Simulation summary

Formula, Case, Theory, Minimum Wiberg bond order between W and a carboxyl O of the ligand, max WBI(W–O_carboxyl), Minimum W=O Wiberg bond order, max WBI(W–O_oxo), Wiberg bond order of the W–hydroxide bond, W–OH₂ bond order (Wiberg)
[WO2(C2O4)(OH)(H2O)]⁻(aq), "distorted octahedral, singlet, ligand bound by 2 carboxyl O; ligand, in any protonation state: oxalate", ωB97M-V/SMD//B3LYP-D4 with no outer waters, 0.35, 0.48, 1.65, 1.69, 0.82, 0.18